Calculated properties

HSE06 hybrid DFT predicts that Mg4HgZnTe6 (space group P3m1) (cell parameters taken from Cd4HgZnTe6) has a nearest-neighbor distance averaged over all atoms of 2.797 Å and an average distance from the Mg site to its 4 nearest neighbors of 2.821 Å.
HSE06+D3(BJ) predicts that OsHCl6 (space group C2/m) (P = 2 GPa) has a calculated bandgap of 1.68 eV.
WC gives ordered Ba0.5Sr0.5ZnSi0.5Ge0.5 (space group P3m1) a density of states N(E) averaged over approximately EF ± 0.2 eV of 0.220 states/eV per atom.
r2SCAN meta-GGA gives CsRb2BiF6 (space group R3) ((0001) in-plane biaxial strain of -1%) a strain component in the direction normal to (0001) of 1.831 %.
DFT (PBEsol) predicts that AgAl3As2Te2 (space group P-4m2) (+1.6% biaxial strain in the (100) plane) (remark: doubtful) has an average high-frequency dielectric constant of 9.711 and a direction-averaged n(0) of 3.116.
r²SCAN+rVV10 predicts that CuRh3 (space group I4/mmm) has a heat of formation of 0.03 eV/atom.
r2SCAN meta-GGA predicts that La2NiAs2 (space group I4/mmm) has a heat of formation of -1.16 eV/atom.
AM05 predicts that HfNbO4 (space group I-4m2) (P = 8 GPa) has a density of states N(E) averaged over approximately EF ± 0.2 eV of 0.698 states/eV per atom.